DFT results

At the r²SCAN on HSE06 geometries level, Ni on Ga's site in wurtzite GaN (P63mc) (charge -1, spin 1, about C1 symmetry, nucleus: Ga with 4 N at 1.91 to 1.96 Å, 3.13 Å from the atom with the most spin) (remark: the isotropic part lacks core polarization; in a test radical the isotropic part was over 25% off the all-electron value) shows an isotropic ⁶⁹Ga hyperfine coupling a of 11.8 MHz and an axial ⁶⁹Ga hyperfine coupling b (A∥ = a + 2b) of 1.06 MHz.